Calculations on WMoS2Te2 (P3m1) with PBE+D3(BJ) yield a unit cell dimension a of 3.319 Å, a lattice parameter c of 12.80 Å, a density ρ of 8.146 g/cm^3, a mean NN distance of 2.519 Å, a minimum first-shell distance around Te of 2.713 Å and a largest Te–ligand distance in the first coordination shell of 2.719 Å.